{"formula": "Cs2Li4Br5Cl", "sg": "I-42m", "case": "+1.2% shear strain between [100] and [001]", "xc": "r2SCAN", "E_strained − E_unstrained [meV/atom]": 0.172, "shear stress [GPa]": 0.158}